We ran r2SCAN meta-GGA on Mg2Nb2C (P-3m1) and found that its net magnetic moment μ is 0.0 μB per atom. When the (10-11) surface of Ti4TaO2 (P63/mmc) is calculated with r2SCAN meta-GGA, the surface energy γ is 2.2 J m⁻². We ran DFT (PBEsol) on Ba3Y2O6 (Cmce) and found that its area-averaged γ of the equilibrium crystal shape (ECS) is 0.64 J m⁻², its Wulff area ratio A_{hkl}/A_total for the dominant form is 67 %, its particle flatness (Wulff model) is 1.05, its degree of elongation of the equilibrium particle shape is 1.01, its ECS sphericity is 0.87 and its formation energy E_f of 5 nm NPs is -2.956 eV/atom. When hexagonal Ti5Si3 is calculated with DFT (PBEsol), the net magnetic moment μ is 0.0 μB per atom. We ran r2SCAN meta-GGA on the (210) Ca3MgO surface (Pm-3m) and found that its surface energy γ is 0.7 J m⁻². When Ag2BeSiSe2S2 (P1) is calculated with r²SCAN+rVV10, the ρ is 4.84 g/cc, the ΔE vs. competing phases is 46 meV per atom and the cohesive energy E_c is 3.88 eV/atom. When α-Pt12Si5 is calculated with r2SCAN meta-GGA, the bulk elastic modulus is 219 GPa. When SiTe2 (P6_3mc) is calculated with r²SCAN+D4, the ρ is 5.60 g/cc, the ΔE vs. competing phases is 131 meV per atom and the total DOS at the Fermi energy is 0.52 per eV per atom. As measured, SiTe2 (phase not stated) has a density of 4.39 g/cm³. When CsRb2Mg2Cl7 (I4/mmm) is calculated with r²SCAN+rVV10, the ρ is 3.06 g/cc, the ΔE vs. competing phases is 5 meV per atom and the cohesive energy E_c is 3.59 eV/atom. We ran r2SCAN meta-GGA on Sc3Pd20Ge6 (Fm-3m) and found that its net magnetic moment μ is 0.0 μB per atom. When Gd2YHO3ClF (P-3m1) is calculated with r²SCAN+rVV10, the volume is 16 Å3/atom. We ran r2SCAN meta-GGA on a neutral S vacancy in NaSr3SiS3 (I-43m) and found that its net moment change per monovacancy (ΔM_vac) is 0.00 μ_B.